Rb2BiInTe4 (space group I-42m, no. 121) / r2SCAN+rVV10 / ΔH_f: -0.76 eV per atom
C18H28CuF2N4O6 (space group P-1, no. 2) / r2SCAN+rVV10 / ΔH_f: -0.42 eV per atom
VWFe4 (space group P-3m1, no. 164) / r2SCAN meta-GGA / ΔH_f: 0.10 eV per atom
CaNi3Ga2 (space group P6/mmm) / r2SCAN meta-GGA / ΔH_f: -0.46 eV per atom